According to anisotropic Eliashberg theory in r2SCAN, Y8C3O in R-3m has a Tc (anisotropic Eliashberg, r2SCAN, any SOC correction included) of 0.0 K. At the anisotropic Eliashberg theory in r2SCAN level, BaMg10Ag2 in Fmmm shows a Tc (anisotropic Eliashberg, r2SCAN, any SOC correction included) of 0.1 K. According to anisotropic Eliashberg theory in r2SCAN, Li5Ag in C2/m has a Tc (anisotropic Eliashberg, r2SCAN, any SOC correction included) of 0.5 K. At the anisotropic Eliashberg theory in r2SCAN level, Zr4BN3 in Pm-3m shows a Tc (anisotropic Eliashberg, r2SCAN, any SOC correction included) of 6.0 K. According to anisotropic Eliashberg theory in r2SCAN, Sc4GeS3 in I4/mmm has a Tc (anisotropic Eliashberg, r2SCAN, any SOC correction included) of 0.2 K. According to anisotropic Eliashberg theory in r2SCAN, Ti6C4As in Cmcm has a Tc (anisotropic Eliashberg, r2SCAN, any SOC correction included) of 0.0 K. According to anisotropic Eliashberg theory in r2SCAN, Sc2InS4 in Fd-3m has a Tc (anisotropic Eliashberg, r2SCAN, any SOC correction included) of 12.1 K. According to anisotropic Eliashberg theory in r2SCAN, Zr2Nb2C3 in R-3m (spin-orbit: if heavy) has a Tc (anisotropic Eliashberg, r2SCAN, any SOC correction included) of 0.0 K. According to anisotropic Eliashberg theory in r2SCAN, CaTi4Rh5 in P4/mmm has a Tc (anisotropic Eliashberg, r2SCAN, any SOC correction included) of 11.0 K. At the anisotropic Eliashberg theory in r2SCAN level, Sc2GeSe in R-3m shows a Tc (anisotropic Eliashberg, r2SCAN, any SOC correction included) of 0.0 K. According to anisotropic Eliashberg theory in r2SCAN, Li4YP2 in R-3m has a Tc (anisotropic Eliashberg, r2SCAN, any SOC correction included) of 0.0 K. According to anisotropic Eliashberg theory in r2SCAN, Ti3GeO in Cmcm (spin-orbit: if heavy) has a Tc (anisotropic Eliashberg, r2SCAN, any SOC correction included) of 1.2 K. At the anisotropic Eliashberg theory in r2SCAN level, Ti3AlO in Cmcm shows a Tc (anisotropic Eliashberg, r2SCAN, any SOC correction included) of 0.5 K. At the anisotropic Eliashberg theory in r2SCAN level, β-V2N in P-31m shows a Tc (anisotropic Eliashberg, r2SCAN, any SOC correction included) of 1.3 K. According to anisotropic Eliashberg theory in r2SCAN, Y2Zr2N3 in R-3m (spin-orbit: if heavy) has a Tc (anisotropic Eliashberg, r2SCAN, any SOC correction included) of 6.1 K. At the anisotropic Eliashberg theory in r2SCAN level, La3Al4Si6 in P-3m1 shows a Tc (anisotropic Eliashberg, r2SCAN, any SOC correction included) of 0.8 K. At the anisotropic Eliashberg theory in r2SCAN level, Nb4BeC2 in Cmcm shows a Tc (anisotropic Eliashberg, r2SCAN, any SOC correction included) of 0.2 K. At the anisotropic Eliashberg theory in r2SCAN level, Ti5Ge3 in P63/mcm shows a Tc (anisotropic Eliashberg, r2SCAN, any SOC correction included) of 0.0 K. According to anisotropic Eliashberg theory in r2SCAN, Na2Sr3Pd in Cmmm has a Tc (anisotropic Eliashberg, r2SCAN, any SOC correction included) of 0.0 K. According to anisotropic Eliashberg theory in r2SCAN, CaPdAlSi2 in I-4m2 has a Tc (anisotropic Eliashberg, r2SCAN, any SOC correction included) of 0.0 K. At the anisotropic Eliashberg theory in r2SCAN level, Y3Pd2 in R-3 shows a Tc (anisotropic Eliashberg, r2SCAN, any SOC correction included) of 2.2 K. At the anisotropic Eliashberg theory in r2SCAN level, Sc3As2S in Immm shows a Tc (anisotropic Eliashberg, r2SCAN, any SOC correction included) of 0.0 K. At the anisotropic Eliashberg theory in r2SCAN level, SrGe2 in P-3m1 shows a Tc (anisotropic Eliashberg, r2SCAN, any SOC correction included) of 0.0 K. At the anisotropic Eliashberg theory in r2SCAN level, Y3InN2 in P63/mmc shows a Tc (anisotropic Eliashberg, r2SCAN, any SOC correction included) of 3.9 K.